| Formula | Symmetry | Method | Elastic Debye temperature [K] |
|---|---|---|---|
| ScAlIn2O6 | R3 | MACE-MPA-0 (machine-learned potential) | 542.2 |